First-principles data

SiHCl3 adsorbed on Mo(111) by rev-vdW-DF2 (remark: some starts fell apart, so it may be short-lived) => nearest surface Mo distance from adsorbate Cl 2.72 angstrom, largest Cl-Si bond length inside the adsorbate 2.10 angstrom, d(Si–H) in the adsorbate 1.51 angstrom